Calculated properties

compound; symmetry; functional; strongest infrared line wavenumber [cm-1]; absolute infrared intensity of the most intense band [km/mol]; infrared intensity sum [km/mol]; largest ω_LO among the polar modes [cm-1]
CuMoO4; P-1; r²SCAN and HSE06; 713; 1339; 5663; 1004
La2HfO5; Pnma; DFT-r2SCAN; 283; 1586; 8042; 659
LiAlMo2O8; P-1; DFT-r2SCAN; 688; 1704; 9934; 1031
AgRu(SO4)2; C2/m; r²SCAN and HSE06; 883; 3833; 9957; 1282
CaCoTeO6; C2; r²SCAN+U and HSE06; 508; 1235; 5759; 744
ScWN3; P2_1/m; DFT-r2SCAN; 664; 1822; 10236; 1019
La3Au3Bi4; I-43d; r²SCAN+rVV10 and r²SCAN; 112; 690; 921; 134
Ba(AsF6)F; P-1; DFT-r2SCAN; 675; 315; 1943; 742
Ge(PO4)F; Pnma; DFT-r2SCAN; 1069; 1390; 5132; 1224
LiIn(IO3)4; P-1; r²SCAN+rVV10 and r²SCAN; 657; 3137; 12667; 849
HfS2; Fd-3m; DFT-r2SCAN; 177; 1008; 1920; 318
SrAu2SnSe4; I222; r²SCAN+rVV10 and r²SCAN; 214; 244; 901; 242
K2SiP2; Ibam; r²SCAN+rVV10 and r²SCAN; 415; 1203; 1824; 496
BiCuZrS4; Imma; DFT-r2SCAN; 142; 1236; 4371; 336
Mg3Mn2O8; Cmce; r²SCAN+U and HSE06; 789; 1543; 9814; 916
Y2MgS4; Cmc2_1; DFT-r2SCAN; 210; 966; 4107; 369